Simulation summary

crystal, case, functional, remark, (+3/+2) charge transition level above the VBM of GaAs [eV], "E_c − E(+3/+2), GaAs [eV]", thermodynamic transition level ε(+3/+2) relative to the valence band maximum of amorphous Al2O3 [eV], "thermodynamic transition level (+3/+2), energy below the conduction band minimum of amorphous Al2O3 [eV]"
arsenic vacancy near the interface between Al2O3 and Ga-terminated GaAs(001), "4.7 Å into the GaAs from interface 1, the upper cation-terminated (001) face of GaAs against Al2O3, site bonded to 4 Ga", DFT-HSE06, one site in one model; a metastable level; a nearby site is lower; a lower state of another sort isn't counted; this method missed its lab check, 0.07, 1.18, 2.82, 2.62